Computed values

formula, symmetry, theory, calculated widest gap near the Fermi level [eV], calculated gap between filled and empty levels [eV]
ordered Zr0.75Ti0.25O2, "P-43m, cubic", HSE, 5.168, 5.168